First-principles data

When the gas-phase reaction InMe2(SiMe3) → InMe2 + SiMe3 is calculated with CCSD(T)//PBE0-D3(BJ) (remark: not checked against measurements), the ΔH_diss(298 K) of the bond is 257.9 kJ mol⁻¹. When the vacancy-Si pair (V_Ga–Si_Ga) in zinc-blende GaAs (charge -2, atom: Si with 4 As at 2.36 to 2.42 Å, part of the defect) is calculated with r²SCAN ΔSCF (remark: such values missed their lab check; one k-point can split like atoms by about 0.3 eV; the frozen core may make Si's shifts 10 to 20% too large), the Si 2p XPS chemical shift vs. Si on the Ga site (q = +1) is -0.86 eV, the initial-state term of ΔE_B(Si 2p) (reference: Si on the Ga site, defect charge +1) is -0.87 eV and the final-state screening term in ΔE_B(Si 2p) relative to Si_Ga(q = +1) is 0.01 eV. We ran DFT-r2SCAN on Au_i in amorphous As₂Se₃ (for q = +1, averaged over cells with only the lowest-energy site of each counted) (remark: a learned potential made the glass; the guest binds to a flaw of the glass in some cells) and found that its Q_B(Au) is 0.03 e and its net magnetic moment (spin) is 0 Bohr magnetons. When the recoil ejection of O from the surface of monolayer of MoS2, then modified (added O: 0.7 per nm²) (outermost O atom with 1 O-S bond to the surface, recoil along the outward surface normal, 1.40 nm² cell, 0 K) is calculated with r²SCAN molecular dynamics (remark: not checked against measurements), the threshold recoil energy is 4.12 eV and the E_th(recoil)/E_removal(frozen atoms) is 1.23. We ran r²SCAN-D4//ωB97X-D3(BJ) on gaseous WOCl4 (name: tetrachlorooxotungsten) (remark: not checked against measurements) and found that its IP_vert is 10.51 eV, its ionization energy (adiabatic) is 10.21 eV, its EA_vert is 3.14 eV, its EA_ad is 3.36 eV and its vertical detachment energy (VDE) of the anion is 3.54 eV. We ran r²SCAN-D4/SMD//B3LYP-D4 with 12 explicit outer waters on the aqueous half-reaction [MoO2(H2O)4]²⁺ + H⁺ + e⁻ ⇌ [MoO(OH)(H2O)4]²⁺ (remark: the method's mean absolute error on like measurements is 0.30 V) and found that its standard reduction potential vs. SHE is -0.01 V. When Ti(cyclo[CCHCHCHCH]) adsorbed on Si-terminated C54-TiSi2(111) is calculated with rev-vdW-DF2, the net Bader charge of the adsorbate is 0.05 e, the work function change upon adsorption at one adsorbate per 1.36 nm² is -0.31 eV and the harmonic ν_max of the adsorbate is 3145 cm-1. When an extra Co atom in amorphous TiO2 (charge +3, mean over cells) is calculated with DFT-r2SCAN (remark: a learned potential made the glass; an electronic state is unsure), the Bader charge on the cobalt (Co) atom at the migration transition state is 1.52 e, the net spin moment at the transition state of migration is 2.7 Bohr magnetons, the first-neighbor distance of Co at the saddle point for migration is 1.81 angstrom and the E_strain(TS) of the amorphous host, migration is 4.63 eV.